Computed values

Formula; Symmetry; Method; Remark; Enthalpy of formation [eV/atom]
Co2NiAl2; R3m, no. 160; LDA; doubtful: it includes the strain energy of another functional's geometry; -0.36
MgVCo4Ga2; P4/mmm; PBEsol; -; -0.26
SnBiTe3; P2_1/m, no. 11; TPSS; doubtful: it includes the strain energy of another functional's geometry; -0.21
CsKBi3; Fmmm, no. 69; PBEsol; -; -0.28
AlAgF6; R-3, no. 148; PBEsol; doubtful: a missing or small moment may come from starting with too little spin, or none; -2.15
CoMoSe4; P2/c; BEEF-vdW; -; -0.23
Rb2LaYTe4; P2/m, no. 10; HSE06; doubtful: it includes the strain energy of another functional's geometry; -1.66
Hf3Si; Cmcm, no. 63; LAK; doubtful: it includes the strain energy of another functional's geometry; -0.16
Li2MgY3S6; C2/m; LDA; doubtful: it includes the strain energy of another functional's geometry; -1.96
Mg2MoO4; C2/c, no. 15; BEEF-vdW; doubtful: it includes the strain energy of another functional's geometry; -2.14
BaZrTiO5; C2/c, no. 15; PBEsol; -; -3.32
Hf2ZrSnO8; P-42m, no. 111; WC; doubtful: it includes the strain energy of another functional's geometry; -3.25
Na2Ni2TeO6; C2/m, no. 12; PBE+U; -; -1.67
CdPd2Zn; Fm-3m, no. 225; SCAN; -; -0.45
Ga2Al6N4Sb3As; Cm, no. 8; r2SCAN; doubtful: it includes the strain energy of another functional's geometry; -0.43
RuCoPbO6; P312, no. 149; LDA; doubtful: it includes the strain energy of another functional's geometry; -1.42